Computed values

According to DFT-HSE06, the neutral point defect Vac_Mo (next to 6 Se) in Mo2SSe7W2 (space group Pm, No. 6) (24-atom simulation cell) has a calculated energy separation between the highest filled and lowest empty states of 0.076 eV.

According to PBE+D3(BJ), a sheet of Bi4S3Se3 (space group C2/m) (1 layer) has a cleavage energy of 0.4 J/m2.

At the DFT-PBEsol level, the neutral point defect Vac_O in anatase titania (space group I41/amd, No. 141) (30-atom simulation cell) shows an average nearest-neighbor outward relaxation at the defect site of 0.239 Å and a largest atomic shift in the host crystal of 0.280 Å.

At the DFT-r2SCAN level, CoNiPdPt (space group Pmmm, No. 47) shows a density of states N(E) averaged over approximately EF ± 0.4 eV of 0.925 states/eV per atom, a spin polarization near EF of -68.74 % and a largest atomic spin magnetic moment of 2.291 μ_B.

According to DFT-PBEsol, the point defect Al_Si (site 4 of 4) in Si4TaTi (space group C2, No. 5) (1 out of 20) (remark: doubtful: it includes the strain energy of another functional's geometry) has a substitution energy of -0.2 eV.

According to DFT-PBE, cobalt metastannate (space group R3c, No. 161) (remark: not the ground state) has a V/N of 12 Å³/atom.

According to DFT (LDA), orthorhombic calcium hafnium oxide (space group Pnma, No. 62) has a ΔHf of -3.8 eV per atom. Measurements on it find a formation enthalpy of -433 kcal/mol (298 K).

At the MEAM (force field) level, the (110) surface of rock-salt TiN (space group Fm-3m) (9.0 Å film) shows a surface formation energy of 2.4 J/m2.

At the LAK level, the (010) facet of BaCClNS (space group P21/m, No. 11) (film 9.3 angstroms in thickness) shows an E_vac − E_VBM of 6.0 eV.

At the DFT-r2SCAN level, NbO8Ti3 (space group Cmmm, No. 65) shows a unit-cell parameter a of 6.564 Å, a b of 6.613 Å and a lattice parameter c of 5.964 Å.

At the DFT-r2SCAN level, the neutral point defect C_i in nickel disilicide (space group I4/mcm, No. 140) ((001)-oriented, in-plane biaxial strain of +0.8%, supercell size 24 atoms) shows a density of states N(E) averaged over approximately EF ± 0.4 eV of 0.270 states/eV per atom.

According to DFT (LDA), the point defect P_O (next to 2 Ru and 1 W) in O4RuW (space group Cmmm, No. 65) (with 25% phosphorus) has a density of states N(E) averaged over approximately EF ± 0.4 eV of 0.407 states/eV per atom.

According to rVV10, a two-dimensional crystal of hafnium disulphide (space group P63/mmc, No. 194) (1-layer slab) has a cleavage energy of 0.4 J/m2.

At the SevenNet-l3i5 (machine-learned potential) level, gadolinium scandium oxide (space group Pnma, No. 62) shows a ΔHf of -3.5 eV per atom.

According to vdW-DF-cx, the (100) facet of rutile-type chromium(IV) oxide (film 6.7 angstroms in thickness) has a work function Φ of 6.0 eV.

At the revPBE+D3 level, the (11-20) facet of Cd2S4TeZn3 (space group R3m, No. 160) (film 8.1 angstroms in thickness) shows an electron affinity (EA) of 3.4 eV.